Task: estimate the LDA result for PtNi5Al6 (Pmmm).
Answer: electronic density of states near the Fermi level (within about 0.4 eV) 0.419 states/eV per atom

Task: estimate the AM05 result for CrTi2MoN4 (P3m1, trigonal).
Answer: electronic density of states near the Fermi level (within about 0.4 eV) 0.591 states/eV per atom

Q: What does PBEsol give for a neutral vacancy on the Sr sublattice (site 2 of 5) in Sr14CaMg (P4/mmm, tetragonal) (supercell size: 32 atoms)?
A: The electronic density of states near the Fermi level (within about 0.4 eV) is 1.313 states/eV per atom.

Task: estimate the r2SCAN result for Y3ZnAg2 (P-3m1, trigonal).
Answer: electronic density of states near the Fermi level (within about 0.4 eV) 0.697 states/eV per atom and YAg–YZn mixing energy (Pm-3m endmembers as reference) -0.027 meV atom⁻¹

Task: estimate the PBEsol result for Ag at the Pb position in Y2Au2Pb (P42/mnm, tetragonal) (sublattice concentration 1/8).
Answer: electronic density of states near the Fermi level (within about 0.4 eV) 0.531 states/eV per atom

Task: estimate the HSE06 result for Mo at the Ti position in Zr3Ti3Ge2P (P-62m, hexagonal) (sublattice concentration 1/9).
Answer: electronic density of states near the Fermi level (within about 0.4 eV) 0.364 states/eV per atom

Q: What does r²SCAN+rVV10 give for Ir at the Fe position (site 1 of 2) in 6H-BaFeO3 (P63/mmc, hexagonal) (sublattice concentration 1/6)?
A: The electronic density of states near the Fermi level (within about 0.4 eV) is 0.189 states/eV per atom, the spin polarization around the Fermi energy is -20.81 %, the net spin magnetisation per cell is 22.98 μB and the maximum local spin moment is 3.912 μB.

Task: estimate the r2SCAN result for Y6Ni2Li3CuAl6 (P-6).
Answer: electronic density of states near the Fermi level (within about 0.4 eV) 0.731 states/eV per atom

Task: estimate the TM result for Mg2Sc6C (Fm-3m, cubic).
Answer: electronic density of states near the Fermi level (within about 0.4 eV) 1.071 states/eV per atom

Task: estimate the r2SCAN result for Bi at the Co position in RbCoCl3 (P63/mmc, hexagonal) (sublattice concentration 1/6).
Answer: electronic density of states near the Fermi level (within about 0.4 eV) 0.338 states/eV per atom, spin polarization around the Fermi energy -99.33 %, net spin magnetisation per cell 14 μB and maximum local spin moment 2.529 μB

Q: What does TM give for a neutral H interstitial in TiNbCo6 (Fm-3m) (32-atom cell)?
A: The electronic density of states near the Fermi level (within about 0.4 eV) is 0.985 states/eV per atom.

Q: What does PBEsol give for a neutral vacancy on the Sc sublattice (next to 3 Ga and 4 Pd) in Sc4PdGa3 (Pmm2, orthorhombic) (supercell size: 32 atoms)?
A: The electronic density of states near the Fermi level (within about 0.4 eV) is 0.794 states/eV per atom.

Q: What does r2SCAN give for Cu3Ag3O2 (P1)?
A: The electronic density of states near the Fermi level (within about 0.4 eV) is 0.259 states/eV per atom and the Ag3O–Cu3O mixing energy (P-31m endmembers as reference) is 25.79 meV atom⁻¹.

Task: estimate the PBEsol result for Ta3W2Mo4 (P-3m1, trigonal).
Answer: electronic density of states near the Fermi level (within about 0.4 eV) 0.482 states/eV per atom

Q: What does r2SCAN give for Zr at the Hf position in Hf4GeSi (P4/mcc, tetragonal) (sublattice concentration 1/16)?
A: The electronic density of states near the Fermi level (within about 0.4 eV) is 0.403 states/eV per atom.

Task: estimate the r2SCAN result for a neutral Ni antisite on the Sn site in UNi4Sn (F-43m, cubic) (supercell size: 24 atoms).
Answer: electronic density of states near the Fermi level (within about 0.4 eV) 1.065 states/eV per atom, spin polarization around the Fermi energy 29.84 % and maximum local spin moment 1.317 μB

Task: estimate the HSE06 result for a neutral vacancy on the Sc sublattice (site 2 of 2) in Sc3Ti2TaN6 (C2/m, monoclinic) (supercell size: 36 atoms).
Answer: electronic density of states near the Fermi level (within about 0.4 eV) 0.224 states/eV per atom

Q: What does HSE06 give for Sb substituting for Si (next to 6 Si) in GeSi7 (R-3m) (1 in 28)?
A: The electronic density of states near the Fermi level (within about 0.4 eV) is 0.366 states/eV per atom.

Q: What does HSEsol give for TiNbMoGa (P4mm, tetragonal)?
A: The electronic density of states near the Fermi level (within about 0.4 eV) is 0.339 states/eV per atom.

Task: estimate the HSE06 result for Li8NbO6 (R-3, rhombohedral) (remark: doubtful: a missing or small moment may come from starting with too little spin, or none).
Answer: electronic density of states near the Fermi level (within about 0.4 eV) 0.296 states/eV per atom

Task: estimate the TPSS result for Cr2C (I4/mcm).
Answer: electronic density of states near the Fermi level (within about 0.4 eV) 0.864 states/eV per atom

Q: What does LDA give for Pd5Cu3 (Cmmm)?
A: The electronic density of states near the Fermi level (within about 0.4 eV) is 0.926 states/eV per atom.

Task: estimate the HISS result for Pt substituting for Cu in Au3Cu2 (I4/mmm) (1 in 10).
Answer: electronic density of states near the Fermi level (within about 0.4 eV) 0.207 states/eV per atom

Task: estimate the vdW-DF result for ZrVN2 (I41/amd, tetragonal) (remark: not the ground state).
Answer: electronic density of states near the Fermi level (within about 0.4 eV) 0.639 states/eV per atom, spin polarization around the Fermi energy 50.95 % and maximum local spin moment 1.506 μB